First-principles data

At the HSE06 level, dangling bond on a silicon atom with two Si and one O nearest neighbors, in the vicinity of the Al₂O₃/Si(001) interface (0.6 Å into the Si from interface 1, the upper (001) face of Si against Al2O3, total charge -1, reaction: Si-H + H in a bond of the channel → bare Si + H2) (remark: one path at one site in one model; the bonds that change differ from those named; this method missed its lab check) shows an activation energy of the forward reaction of 1.18 eV, a back-reaction barrier, E_b,rev of 1.05 eV and a ΔE = E_final − E_initial of 0.13 eV.
At the r²SCAN+rVV10//rev-vdW-DF2 level, the reaction NH2* + O* → NH* + OH* on Al-terminated Ni2Al3(10-11) (remark: the same calculation in rev-vdW-DF2 missed its lab check) shows an activation energy E_a (reference: reactants adsorbed separately) of 1.26 eV.
At the PBEsol on r²SCAN geometries level, a primary knock-on carbon atom in SiC in P6₃mc (4H polytype, on one of the polytype's inequivalent sites, bonded to 4 Si, 192-atom cell at 0 K, kicked about 3° off [0001], 68° from pointing at a bonded neighbour, on a line that passes 0.2 Å from the Si atom 3.1 Å ahead, one trajectory after a recoil of 97.2 eV) (remark: not checked against measurements) shows a trajectory's peak potential energy above that of the defect-free crystal of 68.94 eV.
At the RPBE//rev-vdW-DF2 level, the HCN* → CH* + N* step on NbSi₂(101̄2) with Si termination and 2.0 N per nm² preadsorbed (1.53 nm² cell) (remark: the surface itself rearranges; the search may have missed a lower arrangement of the layer; any barrier to entering the layer is left out) shows an E_a,app (from the gas-phase reactant) of -0.23 eV.
At the r2SCAN level, a Co-for-Ti substitution in tetragonal SrTiO₃ (net spin 4 μB at charge -1 and 3 μB at charge -2) (remark: the spin is unsure; a lower electronic state was found; depends on the cell's size; may include a distortion of the host itself; such values missed their lab check) shows a Franck–Condon relaxation energy in charge state -1 after a vertical transition from charge state -2 of 0.71 eV, a HR factor, q = -1, starting at the q = -2 geometry of 15, an accepting-mode phonon energy ħΩ for charge state -1, along the -1/-2 configuration coordinate of 34 meV, a Franck–Condon relaxation energy in charge state -2 after a vertical transition from charge state -1 of 0.78 eV, a HR factor, q = -2, starting at the q = -1 geometry of 16 and an accepting-mode phonon energy ħΩ for charge state -2, along the -1/-2 configuration coordinate of 37 meV.
At the optB86b-vdW on r²SCAN geometries level, vacancy-assisted Ir migration in Mo₂C in Pbcn (on Mo's site, paired with a vacancy of Mo, axes a < c < b, rich limits set by the pure elements or spontaneous vacancies, ignoring other compounds) (remark: the same calculation in r2SCAN missed its lab check; diffusion in real samples may be far faster) shows an activation energy of diffusion with equilibrium vacancies, Mo-rich of 5.03 eV and an activation energy of diffusion with equilibrium vacancies, C-rich of 4.75 eV.
At the PBEsol level, a 180° ferroelectric domain wall lying in the (101̄0) plane of wurtzite CdSe (the zigzag inversion boundary IDB*, at -3% biaxial strain across the polar axis) (remark: not checked against measurements; the functionals may have ended in unlike forms of the wall) shows a wall energy of 114.4 mJ/m².
According to r2SCAN, an isolated 0.71 nm thick (111) slab of Au in Fm3̄m (3 atomic layers, with 6.8 Cl atoms/nm² adsorbed in an ordered layer on the top face) has a Cl height above the topmost atom of the film of 2.00 angstrom and a smallest Cl adatom–Au nearest-neighbour separation of 2.51 angstrom.